InGaZnO4 in the amorphous state, Ga atom (bonded to 4 O; 2.66 Å from the defect) at an O vacancy holding one H (charge -1; as H on metal; the missing O was bonded to 3 In and 1 Zn; nearest metals Zn at 1.7 Å, In at 2.0 Å, In at 2.3 Å, In at 2.3 Å and Zn at 3.0 Å)
functional: HSE06 on r2SCAN geometries
remark: such values missed their lab check; a learned potential made the glass; it may ionize in a larger cell; metals trap two of the electrons, and in HSE06 such forms are almost never as stable as charge +1
nuclear quadrupole coupling constant C_Q of ⁷¹Ga: -18.5 MHz